HSE06 on r²SCAN geometries run on silicon (Si) [Fd-3m], Sn on Si's site at the Lomer edge dislocation, Burgers vector 1/2⟨110⟩, line along ⟨110⟩, glide plane (001), core structure: 5/7 ring, one defect per 15.4 Å of line (remark: the same calculation in r2SCAN missed its lab check; the crystal between the cell's cores is strongly sheared) finished: binding energy to the dislocation (positive if they attract, Fermi level 0.23 eV above the valence band) = 0.99 eV, binding energy to the dislocation (positive if they attract, Fermi level 0.93 eV above the valence band) = 0.99 eV